Calculated properties

| formula | symmetry | theory | result |
|---|---|---|---|
| Cs<sub>2</sub>Li<sub>2</sub>SeTe | P4mm | PBEsol | c<sub>13</sub> 12.68 GPa; c<sub>33</sub> 28.27 GPa; c<sub>44</sub> 8.48 GPa; ν<sub>H</sub> 0.250; longitudinal wave speed c<sub>L</sub> in a polycrystal 2.773 km s⁻¹; isotropic aggregate V<sub>S</sub> 1.600 km s⁻¹ |
| CaCrBr<sub>5</sub>Cl | P1 | rVV10 | lowest optical phonon frequency at Γ (imaginary shown as negative) 34.57 cm⁻¹ |